Calculated properties

crystal, symmetry, theory, shear modulus [GPa], Young's modulus [GPa]
ZrPtGe, P63mc, r²SCAN, 65, 170